First-principles data

r2SCAN predicts that interstitial F at the Σ5 (210)[001] symmetric tilt grain boundary in CsCl-type RuAl (most stable interstitial site, one solute atom per 1.19 nm²) (remark: not checked against measurements) has a segregation energy from an interstitial site in bulk RuAl (negative if bound) of -1.75 eV.